Calculated properties

beta-BiNbO₄ was studied in HSE06, where its ΔH_f equals -2.13 eV atom⁻¹.

Within r²SCAN, a (112) slab of Pt₄Cu₃Al in I4/mmm is found to have a surface energy of 1.94 J/m2.

Within r²SCAN, a (011̄8) slab of Ni₃Si₄ in R3̄m (NM calculation) is found to have a work function of 4.53 eV.

The (001) surface of Li4PdSn in Cmcm was studied in r²SCAN, where its surface energy equals 0.76 J/m2.

A (111) slab of V₂WRe in Fm3̄m was studied in r²SCAN, where its surface energy equals 3.77 J/m2.

Within HSE06 with spin-orbit coupling, monoclinic BaBiO₃ in C2/m is found to have an E_g,dir − E_g (HSE06+SOC) of 1.12 eV and a decrease in the HSE06 bandgap on including SOC of 0.09 eV.

Within r²SCAN, trirutile ZnTa₂O₆ is found to have a magnetic moment of 0.00 Bohr magnetons per atom.

Within OFR2, Fe₈Al in I4/mmm is found to have a ρ of 7.78 g/cm³ and an electronic density of states at the Fermi level N(E_F) of 0.88 per eV per atom.

The (210) surface of MgCd4S5 in I-4 was studied in r2SCAN+rVV10, where its electron affinity at the semilocal level equals 4.39 eV and its VBM depth below vacuum (semi-local functional) equals 6.37 eV.

Ba₈CrNb₇O₂₈ in Cm was studied in r²SCAN (remark: the magnetic order is undecided), where its magnetic moment equals 0.02 Bohr magnetons per atom.

Within r2SCAN+rVV10, without spin-orbit coupling, at 300 K, SrLaAuS3 in Cmcm is found to have an electron effective mass for density of states calculations of 0.32 m₀ and a m*_DOS,h of 1.36 m₀.

Within RPBE, the (111) surface of NiGeSi in F-43m is found to have a DFT-RPBE adsorption energy E_ads of H of -0.10 eV.

Within r²SCAN, a (011̄1) slab of ScAsO₃ in R3m is found to have a surface energy of 0.94 J/m2.

Within r²SCAN, Mg₂CoGa₃ in Cmcm is found to have a ΔH_f of -0.18 eV atom⁻¹.

A (101̄4) slab of ZnIn₂SnO₆ in R3 was studied in r2SCAN+rVV10, where its surface energy equals 1.49 J/m2.

BaSrInNbO₆ in F4̄3m was studied in r²SCAN, where its cell volume per atom equals 14.0 Å³ per atom.

Ti2MnFe3 in P63/mmc was studied in r²SCAN, where its ΔH_f equals -0.18 eV atom⁻¹.

Within HSE06, Y₈Ni₈CuBi₇ in F4̄3m is found to have a calculated bandgap of 0.00 eV.

Within the RPA on parting layers (on PBEsol's orbitals, with r2SCAN+rVV10's spacing and relaxation), KPb2(CO3)2F in P63/mmc is found to have an exfoliation energy per unit area at the RPA level of 34.7 meV/Å^2.

PrCo2Ge2 in I4/mmm was studied in r²SCAN, where its ρ equals 7.94 g/cm³, its decomposition energy ΔE_d (compound minus competing phases) equals -28 meV/atom and its electronic density of states at the Fermi level N(E_F) equals 0.56 per eV per atom.

Within r²SCAN, Lu5Ge3 in P63/mcm is found to have a Wulff shape elongation of 1, a flatness of the equilibrium crystal habit of 1.22, a percentage area of the main crystallographic form in the equilibrium habit of 34 %, a weighted surface energy of the Wulff shape of 1.44 J/m2, an E_form (5 nm NP) of -0.618 eV atom⁻¹ and a sphericity Ψ of the equilibrium particle shape of 0.97.

The (110) surface of B2 MnZn in Pm-3m was studied in r²SCAN, where its non-dissociative H₂O adsorption energy with the r2SCAN functional equals -0.51 eV.

MgGeAs2 in I-42d was studied in r²SCAN (remark: no self-trapped carrier was found), where its self-trapped hole (STH) binding energy equals 0.00 eV.

Within r2SCANh, Ba₇RhTa₁₆O₄₈ in P3̄1m (remark: the magnetic order is undecided) is found to have a maximum on-site magnetic moment of 2.43 μ_B and a magnetization of 0.03 T.